Calculated properties

We ran optB88-vdW//rev-vdW-DF2 on *CH3CH(CH3)OH → *CH3C(CH3)OH + *H on Mo(110) predosed with oxygen to 10.7 atoms nm⁻² (surface cell area 1.12 nm²) (remark: the same calculation in rev-vdW-DF2 missed its lab check on clean surfaces' barriers; the layer has a lower arrangement that the search missed) and found that its activation barrier from the adsorbed reactant is 1.49 eV and its energy of the transition state less that on the clean surface, both relative to the gas is 0.16 eV. We ran PBEsol on rescaled r2SCAN geometries on brittle cleavage on a (111) plane containing an interstitial iron layer in Si (Fd-3m, No. 227) (1 Fe per 4 primitive in-plane unit cells (planar density 1.95 × 10¹⁴ cm⁻²), electrically neutral cell, fracture plane between layers initially 2.36 Å apart) (remark: not checked against measurements; may depend on the slab's thickness; less certain, as the guest may lift the face's reconstruction) and found that its relative change in the relaxed work of separation (from the pure crystal's) is 1.7 % and its relaxed work of separation (both faces together) is 2.88 J/m². When aniline adsorbed on α-cristobalite SiO2(101) with 4.9 OCH3 per nm² (coverage 0.61 per nm², reacted: split into C7H9N (with CH3 from the surface, unbound) and H (on O), 1 N-H bond opened) is calculated with ωB97M-V//r2SCAN+rVV10 (remark: not checked against measurements; other products may be lower), the reactive adsorption energy from the gas (negative if exothermic) is -1.01 eV. We ran HSE06+D3(BJ) on an S vacancy with added 2 F near the interface of amorphous HfO2 on monolayer MoS2 (1.5 Å into the monolayer MoS2 from interface 1) (remark: one site in one model; one charge is only metastable; this method missed its lab check) and found that its transition level above valence band of monolayer MoS2 (-1/-2) is 2.13 eV and its transition level above valence band of monolayer MoS2 (-2/-3) is 2.51 eV. We ran ωB97M-V//r2SCAN+rVV10 on the reaction OH* + phenol → OPh* + H2O (surface group's replacement) on hydroxyl-covered (0001) face of hexagonal La2O3 with an areal density of 10.0 OH nm⁻² (1.20 nm² surface cell) (remark: not checked against measurements; a barrierless path may exist; a higher saddle may lie on the way; the product isn't quite the equation's; the saddle covers only a later part of the step; the saddle covers only part of the step) and found that its reverse barrier (from the adsorbed products) is 0.20 eV. When the ligand transfer F* + SOCl2 → Cl* + SOFCl, which hands Cl to a top Si atom (originally bonded to 3 N and 1 F) on β-Si3N4(0001) slab whose surface carries 6.0 F atoms and 6.0 NH species per nm² (1.50 nm² surface cell) is calculated with r2SCAN+rVV10, the zero-point correction to the activation barrier (from the adsorbed state) is -0.03 eV, the zero-point correction to the transition-state energy (relative to the separated reactants) is -0.01 eV, the zero-point correction to the adsorption energy before reaction is 0.02 eV and the zero-point correction to the reaction energy (from the separated reactants to the separated products) is -0.01 eV. When one H2 molecule in amorphous Y2Si2O7 (at one cell's bottleneck, in a ring of 3 Y, 2 Si and 5 O atoms, centred 1.8 Å from the nearest atom of the undisturbed glass, closest contact H to O 1.93 Å) is calculated with r2SCAN+rVV10 (remark: not checked against measurements; a learned potential made the glass; bonds of the glass change), the barrier to permeation (highest point of the easiest path through the glass, relative to the free gas) is 1.43 eV, the barrier to diffusion (highest point of the easiest path through the glass, relative to the lowest site) is 1.52 eV and the zero-point correction to the barrier to permeation is 0.18 eV. We ran GGA-PBEsol on the Co solute atom at the (0001) surface of Ru (P63/mmc, No. 194) (unreconstructed stepped (01-19) slab, B-type steps (close-packed, triangular microfacet) alternating with A-type, terraces 10.5 Å wide on average, Co impurity on an outermost-layer Ru site at the centre of the terrace, 8.1 Å of step per impurity) (remark: converged only to about 0.04 eV) and found that its change in the work function from the clean surface's is 0.00 eV. We ran r2SCAN+rVV10 on the band of the rock of CH3 bonded to Si (mixed with the antisymmetric Si-C stretch of CH3 bonded to Si; the 2nd highest in wavenumber of 3 such; 2 modes per cell) at the reacting site after the step S-H* + SiMe3(NMe2) → S-SiMe3* + HNMe2 on H2S/zb-ZnS(110) (one molecule per top-layer Zn, 1/3 dissociated into SH and H) (cell area 1.2 nm²) (remark: the product may have lower forms) and found that its harmonic wavenumber of the band's lowest mode is 760 cm-1, its harmonic wavenumber of the band's highest mode is 786 cm-1, its harmonic wavenumber (as seen by a field normal to the surface) is 764 cm-1 and its harmonic wavenumber (as seen by a field parallel to the surface) is 776 cm-1. When Cr at a substitutional site (CrAu) in Au (Fm-3m, No. 225) is calculated with r²SCAN (remark: not checked against measurements), the solution energy (against bulk Cr) is -0.30 eV. When K diffusing by the vacancy mechanism in ZrB2 (P6/mmm, No. 191) (Zr-substitutional, in a pair with V_Zr, rich limits at Δμ_i = 0 or zero vacancy formation energy, whichever is reached first, without other compounds) is calculated with PBEsol on r2SCAN geometries (remark: the same calculation in r2SCAN missed its lab check; may not be converged with the cell's size; diffusion in real samples may be far faster), the activation energy of diffusion with equilibrium vacancies (Zr-rich) is 11.09 eV and the activation energy of diffusion with equilibrium vacancies (B-rich) is 7.85 eV. We ran RPBE//r2SCAN+rVV10 on the etch step (*C)SiF3 + HF(g) + H2O(g) → *CH + H2O(g) + SiF4(g) (HF breaking the last Si-C back bond, with H2O as the proton's relay; once the site has reacted with 2 HF) on 4H-SiC(0001), with one H on each top Si atom (0.98 nm² cell) (remark: r2SCAN+rVV10 missed its lab check on barriers; a barrierless path may exist; a higher saddle may lie on the way; a lower path may exist; may include the relief of strain in an etched pit; on the hexagonally stacked one of this polytype's two terraces; the saddle covers only a later part of the step; the saddle covers only part of the step) and found that its reverse barrier (from the adsorbed products) is 5.02 eV. When gaseous SOF4 (name: thionyl tetrafluoride) is calculated with binary-encounter-Bethe (BEB) theory on G0W0 levels//ωB97X-D3(BJ) (remark: not checked against measurements), the electron-impact ionization rate coefficient (Maxwellian electrons, kT = 2 eV) is 1.7e-17 m³/s, the electron-impact ionization rate coefficient (Maxwellian electrons, kT = 3 eV) is 3e-16 m³/s, the electron-impact ionization rate coefficient (Maxwellian electrons, kT = 5 eV) is 3.6e-15 m³/s and the electron-impact ionization rate coefficient (Maxwellian electrons, kT = 10 eV) is 3.1e-14 m³/s. We ran r2SCAN molecular dynamics on the recoil ejection of O from the surface of chlorinated m-HfO2(-111) with 2.3 terminal Cl and 6.9 bridging Cl per nm² (O knocked outward at 0° to the surface normal, starting 2.20 Å below the highest atom, 3 O-Hf bonds to the substrate, 1.31 nm² supercell at 0 K) (remark: not checked against measurements) and found that its outward kinetic energy left to the O once it has escaped (estimated after a recoil of 11.19 eV) is 0.31 eV and its outward kinetic energy left to the O once it has escaped (estimated after a recoil of 13.22 eV) is 2.78 eV. We ran r2SCAN-D4//ωB97X-D3(BJ) on the product complex of the gas-phase abstraction Ni(tmeda)Cl2 + O → Ni(CH3N(CH2)CH2CH2N(CH3)CH3)Cl2 + OH (triplet; tmeda: tetramethylethylenediamine) (remark: not checked against measurements; spin-contaminated) and found that its enthalpy at 298 K relative to the separated reactants is -209.2 kJ/mol. We ran rev-vdW-DF2 on PF3-precovered Rh(111) (3.0 PF3 per nm²) with adsorbed CH3CH2I (surface cell area 1.01 nm²) and found that its net Bader charge on the adsorbate is 0.33 e, its work function change on adsorption is -0.82 eV and its highest harmonic wavenumber of the adsorbate is 3046 cm-1. We ran r2SCAN+rVV10 on the etch step *NH + HBr(g) → Br (held as an anion, near the surface but with no covalent bond to it) + *NH-H (HBr splitting its H-Br bond) on GaN(10-10) with coadsorbed NH2 (one on each surface Ga) and H (one on each surface N) (0.99 nm² surface cell) (remark: the saddle covers only a later part of the step; the saddle may be that of another motion) and found that its N-H distance at the transition state (a bond that the reaction forms) is 1.10 Å and its Br-H distance at the transition state (a bond that the reaction breaks) is 2.14 Å. We ran r2SCAN+rVV10 on Cl-terminated Ge(100)-(2×1) (one Cl on each dimer atom) after adsorption of 12.5 O per nm² (1.28 nm² surface cell) (remark: a rebuilt layer, which a real surface needn't reach) and found that its mean Bader charge (added O bonded to 2 Ge, with at least one of those over 0.6 Å above it) is -1.25 e and its mean O-Ge bond length (added O bonded to 2 Ge, with at least one of those over 0.6 Å above it) is 1.761 Å. When an O atom (bonded to 2 Ga and 1 Zn; 3.64 Å from the defect) (the lower in coupling of 2 such) at interstitial H (charge -1; as H on metal; nearest metals Zn at 1.6 Å, Ga at 1.9 Å, Ga at 2.9 Å, Ga at 2.9 Å and Ga at 3.0 Å) in amorphous gallium zinc oxide with an atomic Ga:Zn ratio of 2:1 is calculated with r²SCAN (remark: such values missed their lab check; a learned potential made the glass; usually not the lowest form at this charge), the quadrupole coupling C_Q of ¹⁷O is 3.88 MHz and the field-gradient asymmetry η is 0.33. When a Si DB backed by three Si atoms near the Si(001)/Al2O3 interface (0.5 Å into the Si from interface 2, the lower (001) face of Si against Al2O3, total charge 0, reaction: Si-H → bare Si + H on a nearby anion) is calculated with RPBE (remark: one path at one site in one model; the same calculation in HSE06 missed its lab check), the forward barrier is 1.63 eV, the reverse barrier is 0.71 eV and the reaction energy (final less initial state) is 0.92 eV. When the Si–C bond-breaking reaction between H2O and the organosilicate low-k model compound Si(OH)3-CH3 in the aqueous phase (microsolvated with 1 extra H2O, in neat H2O, adduct-free direct route) is calculated with DLPNO-CCSD(T)/CBS//B3LYP-D4 plus ωB97M-V/SMD solvation (remark: this method missed its lab check), the Gibbs energy of the reactant complex relative to the separated reactants (25 °C) is 15.1 kJ/mol, the Gibbs energy of the transition state relative to the separated reactants (Si-O forms, Si-C breaks and H transfer, 25 °C) is 215.6 kJ/mol and the Gibbs energy of the product complex relative to the separated reactants (25 °C) is -73.0 kJ/mol. We ran r2SCAN + harmonic transition-state theory on S interstitial migration in TaC (Fm-3m, No. 225) (stable configuration: substitutional S on the C sublattice plus the ejected C atom) (remark: not checked against measurements; the small cell strains the interstitial, raising its energy; the small cell strains the saddle, raising its energy; most of the impurity would be trapped at vacancies, so a measured diffusivity would be lower) and found that its log10 of the diffusivity in m²/s (100 °C) is -48.6, its log10 of the diffusivity in m²/s (400 °C) is -30.2, its log10 of the diffusivity in m²/s (800 °C) is -21.6, its activation energy of diffusion (Arrhenius slope at 400 °C) is 3.06 eV and its log10 of the diffusion prefactor D0 in m²/s (400 °C) is -7.3. When interstitial Zn (Zn_i) in bixbyite Sc2O3 (most stable configuration on the diffusion path) is calculated with r²SCAN (remark: not checked against measurements), the relaxation volume (charge +2, Fermi level at the valence band top) is 6.9 Å³ and the relaxation volume (charge +2, Fermi level at the conduction band bottom) is 9.6 Å³. We ran PBEsol on HSE06 geometries on a Li–Sn defect pair (LiGa–SnGa) in monoclinic Ga2O3 (defect charge 0, S = 1/2, Ga positions (6 × O, d_avg = 2.00 Å) and (6 × O, d_avg = 2.00 Å), ~C1 point symmetry) and found that its net spin on all the Ga atoms is -0.01 electrons, its net spin on all the Li atoms is 0.00 electrons, its net spin on all the O atoms is 1.01 electrons and its net spin on all the Sn atoms is 0.00 electrons. We ran r2SCAN + Landauer transport on Ta at the Σ9 (114)[1-10] symmetric tilt grain boundary in fcc Cu (substituted for Cu, areal solute concentration 3.69 atoms/nm²) (remark: this method missed its lab check on pure metals' clean boundaries; a lower structure may exist; may not be converged) and found that its specific resistance added to the clean boundary's is 0.392 fΩ m², its specific resistance is 0.509 fΩ m², its mean electron reflection probability is 36.6 % and its Landauer conductance per area is 0.7180 ×10¹⁵ S/m². We ran PW6B95-D3(BJ)//ωB97X-D3(BJ) on the gas-phase ligand exchange Ir(EtCp)(CO)2 + Al(CH3)3 → Ir(CH3)(CO)2 + Al(EtCp)(CH3)2 (remark: not checked against measurements) and found that its reaction enthalpy at 298 K is 160.8 kJ/mol. When a single Pd adatom on bare NiAl(110) is calculated with RPBE (remark: the same calculation in r2SCAN+rVV10 missed its lab check on metal adatoms), the adsorption energy from the free atom (negative if bound) is -3.187 eV. When the reaction 1/2 F2(g) → F(surface) on F-covered Ir(100) at a coverage of 27.2 F atoms/nm², starting from the clean surface (1.18 nm² surface cell) is calculated with r2SCAN+rVV10 (remark: this method missed its lab check; a rebuilt layer, which a real surface needn't reach), the mean reaction energy (from zero up to this coverage) is -2.30 eV and the mean reaction energy (from 20.4 per nm² up to this coverage) is -1.90 eV. When interstitial F (0.6 Å outside the electrode's outer plane; nearest its centre are F at 0.0 Å, Ti at 2.0 Å and Ti at 2.1 Å) in a stack of (010)-oriented monoclinic HfO2 between two (001)-oriented TiN electrodes with O added at an areal density of 7.5 nm⁻² is calculated with PBEsol on r2SCAN geometries (remark: atoms' shifts narrowly missed their lab check; one small model of the interface; includes a wider rearrangement of the stack; atoms move off their sites), the initial-state Ti 2p binding-energy shift caused by the defect (one atom 2.0 Å from the defect's centre) is -0.31 eV, the initial-state Ti 2p binding-energy shift caused by the defect (one atom 2.1 Å from the defect's centre) is 0.01 eV, the initial-state N 1s binding-energy shift caused by the defect (one atom 2.4 Å from the defect's centre, the lower in value of 2 sorts there) is -0.56 eV, the initial-state N 1s binding-energy shift caused by the defect (one atom 2.4 Å from the defect's centre, the higher in value of 2 sorts there) is -0.12 eV, the initial-state Ti 2p binding-energy shift caused by the defect (one atom 2.5 Å from the defect's centre) is -0.32 eV and the initial-state O 1s binding-energy shift caused by the defect (one atom 2.5 Å from the defect's centre, the lower in value of 2 sorts there) is -0.21 eV. We ran rev-vdW-DF2 on the band of the Ge-H stretch of GeH bonded to Ge and two Si (one mode per cell) at the reacting site before the step O-H* + MoO2Cl2 → O-MoO2Cl* + HCl on Si0.5Ge0.5(100), with OH on each dimer's Si and H on its Ge, on alternate sides of the row (1.2 nm² cell) (remark: not checked against measurements; one random arrangement of the alloy) and found that its infrared intensity (per cell, field normal to the surface) is 25 km/mol. We ran DD-r2SCAN on Se on As's site next to a vacancy of As in zinc-blende GaAs (F-43m) (net spin 0 μB at charge 0 and 1 μB at charge -1) (remark: one charge is never the lowest (negative U); the same atoms are lower as another defect; it has rearranged away from the named sites) and found that its mass-weighted displacement ΔQ between the charge states (0/-1) is 17.82 amu^½ Å and its largest displacement of an atom between the charge states (0/-1) is 1.82 Å. When the ligand transfer F* + SiHCl(CH3)2 → Cl* + SiHF(CH3)2, which hands Cl to a top Ga atom (originally bonded to 5 F) on a-GaF3 (1.39 nm² surface cell) is calculated with transition-state theory on RPBE//r2SCAN+rVV10 (remark: r2SCAN+rVV10 missed its lab check on barriers; one site of one small amorphous model), the log10 of the rate of crossing the barrier in s⁻¹ (from the gas at 1 Torr, per free site, 150 °C) is -6.6, the log10 of the rate of crossing the barrier in s⁻¹ (from the gas at 1 Torr, per free site, 250 °C) is -5.2 and the log10 of the rate of crossing the barrier in s⁻¹ (from the gas at 1 Torr, per free site, 350 °C) is -4.3.